Simulation summary

The Ge_Al defect (site 2 of 2) in D022 vanadium trialuminide (1 out of 27) was studied in LAK (remark: doubtful: it includes the strain energy of another functional's geometry), where its substitution energy equals 0.8 eV.